When In2BNP2 [Cm] (-0.75% uniaxial strain along [001]) is calculated with r2SCAN, the maximum first-shell In–neighbour separation r_max is 2.216 angstrom and the mean lateral strain ε_lat is 0.257 %.
When Al2InGa2As5 [Cm] (-2.4% biaxial strain in the (010) plane) is calculated with HSE06, the maximum first-shell In–neighbour separation r_max is 2.591 angstrom and the (010) out-of-plane strain is 1.535 %.
When Al2In2PAsSb2 [Cm] (-1% uniaxial strain along [100]) is calculated with HSE06, the maximum first-shell In–neighbour separation r_max is 2.801 angstrom and the mean lateral strain ε_lat is 0.236 %.
When In2Se5S [P1] (-1% uniaxial strain along [001]) is calculated with r²SCAN+D3(BJ), the maximum first-shell In–neighbour separation r_max is 2.652 angstrom and the mean lateral strain ε_lat is 0.278 %.
We ran r2SCAN on In3GaSbAs3 [Amm2] (+1.2% biaxial strain in the (100) plane) and found that its maximum first-shell In–neighbour separation r_max is 2.825 angstrom and its (100) out-of-plane strain is -0.716 %.
We ran r2SCAN on La2InGa3Al4 [Amm2] (-1.6% uniaxial strain along [001]) and found that its maximum first-shell In–neighbour separation r_max is 2.752 angstrom and its mean lateral strain ε_lat is 0.600 %.
We ran r2SCAN on Cu2In [Cmcm] (+1% biaxial strain in the (001) plane) and found that its maximum first-shell In–neighbour separation r_max is 3.417 angstrom and its (001) out-of-plane strain is -0.955 %.